Computed values

Crystal	Symmetry	Case	Method	Remark	Result
interstitial F in the Pd(111) subsurface	-	F coverage 10.1 atoms/nm² (6 per cell), most weakly bound atom at its most stable site 2.15–4.3 Å below the surface, the rest staying adsorbed	rev-vdW-DF2	metastable, as a structure with a displaced host atom lies over 1 eV lower	height of F above the clean surface's top atoms -3.02 Å; distance from F to the nearest Pd 2.03 Å; distance from F to the nearest other F of the layer 5.63 Å; Bader charge of F -0.64 e
aqueous reaction [Ge(OH)5]⁻ + C3H6O3 → [Ge(C3H4O3)(OH)3]⁻ + 2 H2O	-	ligand, in any protonation state: L-lactate	DLPNO-CCSD(T)/CBS//B3LYP-D4 plus ωB97M-V/SMD solvation with no outer waters	not checked against measurements, and ωB97M-V/SMD's mean absolute error on binding constants is 9.3 log units	log10 of the equilibrium constant at 25 °C 12.3
CCHCC adsorbed on Al/Ir-terminated IrAl(110) precovered with 15.6 Al per nm²	-	1.02 nm² cell	rev-vdW-DF2	this method missed its lab check on clean surfaces; an adsorbed state may be short-lived	formation energy (against CH4(g) and H2(g)) 6.28 eV; change in adsorption energy from the clean surface (positive if weaker) -0.28 eV
Al(CH3CH(CH2)CH3)F adsorbate on the NiAl(100) slab with a terminating Al layer	-	-	r2SCAN+rVV10//rev-vdW-DF2	the same calculation in rev-vdW-DF2 missed its lab check	formation energy (against Al(s), CH4(g), HF(g) and H2(g)) -0.36 eV
Mg at the coincidence interface of Mo(110) with TiN(001)	-	most stable site, one solute atom per 0.84 nm², matched at 12:10 surface cells, rotated by 26.2°, TiN strained by -1.9% and -4.1%	r2SCAN meta-GGA	an idealized interface, with no sites tried inside the TiN	shortest Mg-N distance from the solute 2.15 Å; shortest Mg-Mo distance from the solute 2.74 Å; shortest Mg-Ti distance from the solute 2.80 Å; Bader charge of the Mg solute 1.54 e; Voronoi volume of the Mg solute 18.0 Å³
θ-Al2O3	C2/m	N_O–Si_Al center, lowest formation energy configuration for each q	DD-r2SCAN	the pair may not be bound; not checked against measurements	lowest principal value of the elastic dipole (positive if it expands the crystal) (charge +2, Fermi level at the valence band top) -12.7 eV; middle principal value of the elastic dipole (positive if it expands the crystal) (charge +2, Fermi level at the valence band top) 5.9 eV; highest principal value of the elastic dipole (positive if it expands the crystal) (charge +2, Fermi level at the valence band top) 11.5 eV
amorphous oxide of Ga and Zn in the atomic ratio 1:2	-	O atom (neighbours Ga at 1.83 Å (which has 4 O), Ga at 1.87 Å (4 O), Zn at 2.03 Å (4 O)), defect-free, melt-quenched sample 6, broadened by 1 eV, energy scale aligned to the experimental peak of ZnO	r2SCAN with a full core hole	such values missed their lab check; a learned potential made the glass	onset of the O K-edge absorption (where the cross-section reaches 0.25 Mb) 532.61 eV; centroid of the O K-edge absorption (over 528 to 548 eV) 538.45 eV; peak energy of the O K-edge absorption (1st of 3 peaks) 535.0 eV; peak energy of the O K-edge absorption (2nd of 3 peaks) 538.6 eV; peak energy of the O K-edge absorption (3rd of 3 peaks) 544.1 eV
SiH3N(CH3)2* → SiH2N(CH3)2* + H* on F-precovered, Si-terminated Mo3Si(110) (14.8 F/nm²)	-	simulation cell of 1.35 nm² in the surface plane	rev-vdW-DF2	this method missed its lab check on clean surfaces' barriers; the surface itself rearranges; counts from the reactant's rearranged layer; the top may be too high, as its layer is in a higher form than the reactant's; may include a further rebuilding of the surface; the saddle is mainly another motion than the bond's breaking; it binds differently on the clean surface	energy of the transition state less that on the clean surface, both relative to the gas 2.35 eV
Zn substituting for Al at the Σ3 (111)[1-10] symmetric tilt grain boundary in CsCl-type RuAl	-	1.62 solute atoms per nm²	r2SCAN + Landauer transport	this method missed its lab check on pure metals' clean boundaries; may not be converged	specific resistance added to the clean boundary's -0.040 fΩ m²; specific resistance 1.46 fΩ m²; mean electron reflection probability 67.0 %; Landauer conductance per area 0.4578 ×10¹⁵ S/m²
nitrogen vacancy near the Si3N4/GaN(1-100) interface	-	3.5 Å inside amorphous Si3N4 from interface 2, site coordinated by 3 Si, Fermi level at the valence band maximum of GaN, relative to N2 molecules	HISS	one site in one model; the defect moves or rebonds away from this site; not checked against measurements	formation energy (charge -1) 8.49 eV
GaAs	-	point defect F_As, spin magnetic moments of 1 and 0 μB in charge states +1 and 0, respectively	HSE06 hybrid DFT	one charge is never the lowest (negative U); it has rearranged away from the named sites; such energies were too low in their lab check	vertical emission energy if radiative (electron capture at charge +1) 0.21 eV; vertical photoionization energy (hole release from charge +1) 1.14 eV
bare cubic TaN(100), distorted	-	surface Ta atom (bonded to 5 N, and to O of the adsorbate; 0.5 Å below the adsorbate-free surface's top heavy atom; one of 4 alike) beside intact adsorbed Ti(OiPr)4, coverage 0.65 per nm²	RPBE ΔSCF on r2SCAN+rVV10 geometries	its lab check passed, but had no case like this; the thin slab distorts; the surface is metastable, as it has a lower form; the slab is probably too thin, so it may be 0.4 eV off; its calibration, in a metal, may not carry over	core-level Ta 4f7/2 binding energy (from the Fermi level, calibrated to one measured line) 23.83 eV
dicarbonyl(cyclopentadienyl)cobalt adsorbed on bare copper (100)	-	adsorbed as the whole molecule, 0.99 per square nanometre	vdW-DF2	partly dissociated, with a bond stretched by over 18%	shortest bond from adsorbate Co to surface Cu 2.51 Å
AuAl2	Fm-3m	Br migration by the interstitial mechanism, under 1 bar of Br2, as if the solution stayed dilute and no compound formed	RPBE + harmonic transition-state theory on rescaled r2SCAN geometries and vibrations	not checked against measurements; the lowest interstitial has a host atom off its site, which may take a high barrier to reach; in the undisturbed crystal it would dissolve less, bind to vacancies much more strongly and perhaps move faster; the barrier differs much at the rougher settings that chose the path; reaching this path from the most stable site may cost more	log10 of the permeability in atoms/(m s) (100 °C) -32.5; log10 of the permeability in atoms/(m s) (400 °C) -10.1; log10 of the permeability in atoms/(m s) (800 °C) 0.3
ferroelectric orthorhombic HfO2	-	Mg_Hf–Ti_Hf center, charge -1, spin 1/2, about C1 symmetry, nucleus: Hf with 7 O at 2.03 to 2.27 Å, 2.24 Å from the atom with the most spin	DD-PBE0 on HSE06 geometries	this charge is never the stable one; the electron may be partly the host's own; the isotropic part lacks core polarization	isotropic ¹⁷⁷Hf hyperfine coupling a -15.7 MHz; axial ¹⁷⁷Hf hyperfine coupling b (A∥ = a + 2b) -0.69 MHz
AlSb	-	point defect Co_Al, defect charge -1, spin moment 3 μB, concentration 1·10²⁰ cm⁻³, neglecting scattering by free electrons and holes	PBEsol (partly with r2SCAN force constants) + T-matrix and Boltzmann transport	the same calculation in r2SCAN missed its lab check on dopants that give free carriers; the defect's scattering is probably a little low; leaves out scattering by the defect's spin or reorientation	lattice thermal conductivity at 200 K 49.9 W/(m K); lattice thermal conductivity at 400 K 24.1 W/(m K); lattice thermal conductivity at 600 K 15.2 W/(m K)
TaBr5* → TaBr4* + Br* on I-precovered, Si-terminated TaSi2(10-12) (6.5 I/nm²)	-	simulation cell of 1.53 nm² in the surface plane	r2SCAN+rVV10//rev-vdW-DF2	the same calculation in rev-vdW-DF2 missed its lab check on clean surfaces' barriers; the surface itself rearranges; the layer rearranges into a higher form than its reference, and a lower one may exist; the search may have missed a lower arrangement of the layer; the clean surface was searched harder than the layer; only an estimate, as no saddle converged; it binds differently on the clean surface	energy of the transition state less that on the clean surface, both relative to the gas 2.82 eV
TiSi2	Cmcm	Nb migration by the vacancy mechanism, on Ti's site, paired with a vacancy of Ti, axes a < c < b	optB86b-vdW on r2SCAN geometries	the same calculation in r2SCAN missed its lab check; an upper bound	activation energy of diffusion at a fixed vacancy concentration 5.19 eV
MgO	-	Na_Mg–H_i center, charge -1, spin 1/2, about C3v symmetry, nucleus: O with 1 H at 2.00 Å and 6 Mg at 2.05 to 2.19 Å, 2.0 Å from the atom with the most spin	r2SCAN on HSE06 geometries	this charge is never the stable one; in a test radical the isotropic part was over 25% off the all-electron value	isotropic ¹⁷O hyperfine coupling a -78.1 MHz; axial ¹⁷O hyperfine coupling b (A∥ = a + 2b) -16.6 MHz
one carbon atom introduced into the amorphous Ti42C17N41 structure	-	in one cell, at the most stable site, with nearby atoms C 1.41, C 1.45, Ti 2.05, Ti 2.57 Å away	r2SCAN meta-GGA	a most stable site has a host atom moved to another place, and a lower one may have been missed; a learned potential made the glass	Bader charge of C -0.63 e; rough partial volume of C 4.8 Å³; largest displacement of a host atom (one of C) 1.63 Å
rock salt Zn0.67Mg0.33O with uncompensated vacancies on 4.17% of the O sites	-	zero pressure, one Zn32Mg16O46 SQS	r2SCAN+rVV10	-	volume per cation site 18.89 Å³
OH-treated Ga dangling bond (N3 back-bonded) near the SiO2/Al0.25Ga0.75N interface on the polar faces	-	in Al0.25Ga0.75N, 0.6 Å from the metal-polar Al0.25Ga0.75N(0001)/SiO2 interface (no. 1)	HISS	one site in one model; the site was built around H, so may be tight; a lower structure may be missing; the passivant also bonds to other atoms; not checked against measurements	binding energy (positive if bound) relative to a free OH radical (charge 0 before and after) 4.74 eV; binding energy (positive if bound) relative to a free OH radical (Fermi level at the VBM of Al0.25Ga0.75N) 2.01 eV; binding energy (positive if bound) relative to a free OH radical (Fermi level at mid-gap of Al0.25Ga0.75N) 3.46 eV; binding energy (positive if bound) relative to a free OH radical (Fermi level at the CBM of Al0.25Ga0.75N) 4.38 eV
the gas-phase protolysis Sc(MeCp)3 + HI → Sc(MeCp)2I + MeCpH	-	MeCpH: 1-methylcyclopentadiene	ωB97M-V//ωB97X-D3(BJ)	this method missed its lab check on activation energies	activation enthalpy at 298 K (from separated reactants, singlet path) 10.2 kJ/mol
monoclinic Ga2O3	-	point defect As_i, charge state +5	DFT (PBEsol)	-	distance from As to O (the 2 nearest O) 1.84 Å; stretching force constant between As and O (the 2 nearest O) 10.2 eV/Å²; distance from As to O (the 3rd to 6th nearest O) 1.87 Å; stretching force constant between As and O (the 3rd to 6th nearest O) 6.8 eV/Å²